Computed values

formula; symmetry; case; theory; result
AlGa2PAs2; I-4m2; -; PBE+D4; stiffness matrix element C44 -7.22 GPa
NiCo2IrSi8; C2/m; -; MACE-MPA-0 (machine-learned potential); ΔE_f -0.47 eV per atom
Al2InSb3; P3m1; under uniaxial strain of +1% in the [0001] direction, other dimensions fixed; SevenNet-l3i5 (machine-learned potential); lowest zone-center optical phonon frequency (negative if imaginary) 32.63 1/cm
SnSi5Ge6; Pm; uniaxial [100] strain of -0.8%; DFT-r2SCAN; "lattice parameter a 6.853 Å; length of lattice vector b 3.992 Å; cell length c 9.778 Å; volumetric mass density 4.314 g/cm³; average distance from each atom to its closest neighbor 2.408 Å; shortest Si–neighbor distance in the first coordination shell 2.355 Å"